DFT results

ordered Hf1.5Zr0.5Sn (No. 115) (-1.5% biaxial strain in the (001) plane) was studied in PET-OMat-S (machine-learned potential), where its volume equals 22 Å³ per atom.
Sr2GeN2F2 (No. 164) was studied in GGA-PBEsol, where its theoretical smallest direct gap equals 1.787 eV.
In2Al3As4Sb (No. 160) (on the lattice of In2Al3P4Sb) was studied in SevenNet-l3i5 (machine-learned potential) (remark: without LO-TO splitting), where its top optical phonon equals 389 cm⁻¹.
Within PET-OMat-S (machine-learned potential), V3B4 (No. 71) (+1% uniaxial strain along [100]) is found to have a lowest optical phonon at the zone centre (negative if imaginary) of 242.0 cm⁻¹.